| formula | system | functional | remark | result |
|---|---|---|---|---|
| 1T-PtSe₂ (monolayer, free-standing), defect: Sn adatom | - | dielectric-dependent range-separated hybrid r2SCAN | such values missed their lab check | transition level above valence band (0/-1) 2.14 eV; transition level below conduction band (0/-1) 0.33 eV; transition level relative to the vacuum level (0/-1) -4.30 eV |
| monoclinic hafnium(IV) oxide | Nb substituting for Hf neighboring Si substituting for Hf, most stable configuration of each charge state | DD-r2SCAN | not checked against measurements | relaxation volume (charge 0) -0.1 Å³ |